Computed values

crystal; system; theory; remark; conversion-step reaction energy (negative = exothermic) [eV]
pristine (0001) facet of h-La2O3; reaction La* + SiF4(g) → [1 Si in La's place, with 1 F adsorbed]* + LaF3(g) at a top La atom (originally bonded to 6 O), lateral cell area of 1.20 nm²; rev-vdW-DF2//r2SCAN+rVV10; not checked against measurements; 0.60
(100)-oriented CoO with a clean surface; reaction Co* + Ga(CH3)3(g) → [1 Ga in Co's place, with 1 CH3 adsorbed]* + Co(CH3)2(g) at a top Co atom (originally bonded to 5 O), lateral cell area of 1.42 nm²; RPBE//r2SCAN+rVV10; not checked against measurements; 1.41